r²SCAN predicts that Be3CdSe4 (space group R3m, No. 160) has a lattice thermal conductivity in its best direction at 300 K by the Boltzmann equation in r2SCAN of 13.58 W/(m K) and a rise in the lattice thermal conductivity in r2SCAN at 300 K with one isotope of each element of 9.8 %.
r²SCAN predicts that the (102) surface of defect chalcopyrite CdGa2Te4 (space group I-4) has a surface energy of 0.4 J/m2.